First-principles data

| compound | space group | system | functional | remark | result |
|---|---|---|---|---|---|
| triclinic (PCl3)(POCl2F) | P-1 | - | r2SCAN+D4 | - | mass density 2.04 g/cm³; formation energy ΔEcp relative to the most competing phases 12 meV per atom |
| triclinic NbMoO2F4 | P-1 | - | r2SCAN+U | - | magnetization M 0.00 μB per atom |
| orthorhombic BaYCuSe3 | Cmcm | - | hybrid DFT (HSE06) | - | calculated Eg (direct) 2.08 eV |
| fergusonite yttrium tantalate | C2/c | - | DFT (r2SCAN) | - | electronic contribution to the dielectric constant from r2SCAN 4.29 |
| orthorhombic Sr2LuAlO5 | Ima2 | - | DFT (r2SCAN) | - | ΔEf -3.34 eV atom⁻¹ |
| CuFeF6 | R-3 | double counting: following, kelvin: 600 | PBEsol+DMFT at 600 K, paramagnetic | - | charge gap of the paramagnetic DMFT solution 4.5 eV; maximum single-axis long-lived local moment of the paramagnetic phase from DMFT 4.8 Bohr magnetons; largest equal-time local moment along one axis in DMFT 4.79 Bohr magnetons |
| PbSnMo2S6 | Pc | - | r2SCAN+rVV10 | - | bulk modulus B 45 GPa |
| TlReOCl5 | C2 | - | r2SCAN+rVV10 | - | mass density 5.05 g/cm³; cohesive energy per atom 3.59 eV atom⁻¹ |
| CaIr4Ga4 | I4/mmm | - | DFT (r2SCAN) | - | mass density 12.28 g/cm³; formation energy ΔEcp relative to the most competing phases -16 meV per atom; cohesive energy per atom 5.24 eV atom⁻¹; total DOS at the Fermi energy 0.29 per eV per atom |
| monoclinic BaThAt6 | P21 | - | DFT (r2SCAN) | - | mass density 6.52 g/cm³; formation energy ΔEcp relative to the most competing phases -1 meV per atom |
| K3OCl | Pm-3m | - | DFT (PBE) | - | magnetization M 0.00 μB per atom |
| monoclinic Al3SbSe4 | C2/m | - | r2SCAN+rVV10 | - | calculated bandgap energy 1.40 eV |
| orthorhombic K2CoO3 | Cmce | - | hybrid DFT (HSE06) | - | calculated bandgap energy 3.15 eV |
| trigonal Cs3Sn2HO3 | P-3m1 | - | hybrid DFT (HSE06) | - | calculated bandgap energy 2.25 eV |
| NaGaH4 | C2221 | - | DFT (r2SCAN) | - | magnetization M 0.00 μB per atom |
| hexagonal LuZnIn | P-62m | element: H | DFT (r2SCAN) | - | mean binding energy of the H atoms taken up on filling 0.25 eV |
| tetragonal BaPaUO6 | P42/mmc | - | r2SCAN+U | - | mass density 7.20 g/cm³; formation energy ΔEcp relative to the most competing phases 49 meV per atom |
| RuSbAs | P21/c | - | DFT (r2SCAN) | - | volume 19.1 Å^3/atom |
| LiCuMn2O6 | R3 | - | DFT (r2SCAN) | - | ΔEf -1.73 eV atom⁻¹ |
| trigonal BaSn(AsO4)2 | P321 | - | DFT (r2SCAN) | - | calculated Eg (direct) 3.31 eV |
| tetragonal MnFe2P2 | I4/mmm | - | DFT (r2SCAN) | - | mass density 6.20 g/cm³; formation energy ΔEcp relative to the most competing phases 156 meV per atom; cohesive energy per atom 4.21 eV atom⁻¹; total DOS at the Fermi energy 0.49 per eV per atom |
| orthorhombic YbNiSi2 | Cmcm | - | DFT (r2SCAN) | - | mass density 7.45 g/cm³; formation energy ΔEcp relative to the most competing phases 95 meV per atom; cohesive energy per atom 4.67 eV atom⁻¹; total DOS at the Fermi energy 0.44 per eV per atom |
| tetragonal RbTlNi4S4 | P4/mmm | - | r2SCAN+rVV10 | the magnetic order is undecided | largest local moment 1.01 Bohr magnetons; μ0M 0.32 T; modulus of the electron spin polarization P(EF) 23 %; energetic preference for ferromagnetism over the lowest-lying alternative ordering 3 meV per magnetic atom |
| orthorhombic SrEu2Cl6 | Immm | - | DFT (r2SCAN) | - | ΔEf -2.78 eV atom⁻¹ |